DFT results

According to HSE03, trigonal CaNi4S2O6 in P-3m1 (remark: doubtful: the cell and its end members may not have kept one structure) has a formation energy referenced to the R-3m phases of CaNi4O8 and CaNi4S8 of 69.50 meV per atom.